DFT results

cobalt disilicide (Fm-3m, #225), random substitution of cobalt by argon, 2.9 defects per 100 lattice sites, i.e. 9% of the Co sublattice / PBEsol (remark: many defects may have changed form on relaxing) / root-mean-square displacement of atoms from their ideal lattice positions: 0.30 Å / largest principal lattice strain in any cell vs. the perfect crystal at the same volume (±2 points): 1.4 %